With PBEsol, we obtain for Al-site B in cubic AlGa3N4 (P-43m, no. 215) (1 out of 4) a substitution energy E_sub of 1.79 eV.

With PBEsol, we obtain for O-site P (next to 1 Si) in sillimanite (Al2SiO5) (1 out of 20) a substitution energy E_sub of 8.40 eV.